Task: estimate the transition-state theory with Eckart tunneling on ωB97M-V//ωB97X-D3(BJ) result for the gas-phase abstraction Ir(EtCp)(chd) + H → Ir(cyclo[C(CHCH3)CHCHCHCH])(chd) + H2 (chd: 1,3-cyclohexadiene) (remark: not checked against measurements).
Answer: log₁₀[k∞(100 °C)/(cm³ molec⁻¹ s⁻¹)] -14.1, log₁₀[k∞(200 °C)/(cm³ molec⁻¹ s⁻¹)] -13.5, log₁₀[k∞(300 °C)/(cm³ molec⁻¹ s⁻¹)] -13.0 and log₁₀[k∞(400 °C)/(cm³ molec⁻¹ s⁻¹)] -12.6

Task: estimate the transition-state theory with Eckart tunneling on CCSD(T)//ωB97X-D3(BJ) result for the reaction of MoOCl3 with HI to form MoOCl2I and HCl in the gas phase (remark: the same calculation in ωB97M-V missed its lab check on rates; its basis overbinds saddles with such heavy atoms, so the barrier is probably too low).
Answer: log₁₀[k∞(100 °C)/(cm³ molec⁻¹ s⁻¹)] -12.6, log₁₀[k∞(200 °C)/(cm³ molec⁻¹ s⁻¹)] -12.8, log₁₀[k∞(300 °C)/(cm³ molec⁻¹ s⁻¹)] -12.9 and log₁₀[k∞(400 °C)/(cm³ molec⁻¹ s⁻¹)] -12.9